Within LDA, a substitutional In impurity at the Sn site in magnesium cadmium tin oxide (Mg3CdSn2O8) (C2/m) (1 in 4) is found to have a total magnetic moment per cell of 0.904 Bohr magnetons and a maximum local spin moment of 0.148 Bohr magnetons.
Nb substituting for W (site 5 of 5) in W5MoN6 (P3m1) (1 in 20) was studied in HSE06, where its substitutional energy equals -1.29 eV.
The (010) surface of Hg3Zn2Se2Te3 (Cm) (4.3 Å film) was studied in HSEsol, where its electron affinity χ equals 3.48 eV.
Within r2SCAN, the (1 0 0) face of cesium tetrabromogallate (Pnma) (12.2 Å film) is found to have an average nearest-neighbour interatomic distance of 2.558 Å, an extent of the slab's atomic coordinates along the surface normal of 11.24 Å and a minimum nearest-neighbour distance of 2.313 Å.